Simulation summary

La₄AgGa₃ [P4/mmm] by DFT (r2SCAN) → nearest neighbours (La–Ga) 3.26 Å, nearest neighbours (La–Ag) 3.30 Å
Pb₂(BO₃)F [P6₃/m] by r2SCAN shifted to the HSE06 gap → onset of direct absorption at 1 per μm 4.47 eV, calculated onset above band gap 0.03 eV, onset of direct absorption at 10 per μm 4.77 eV, direct absorption at 589 nm 0.00 per μm, efficiency of an ideal solar cell 0.5 μm thick by direct absorption 0.0 %
Sr₂MgPt₂In₃ [Cm] by DFT (r2SCAN) → mean Bader basin volume (Sr) 19.9 Å³, mean Bader basin volume (Mg) 9.2 Å³, mean Bader basin volume (Pt) 32.1 Å³, mean Bader basin volume (In) 27.7 Å³
CaMnO₃ [I4/mcm] by r2SCAN+U → mean Bader charge (Ca) 1.61 e, mean Bader charge (Mn) 2.03 e, mean Bader charge (O) -1.21 e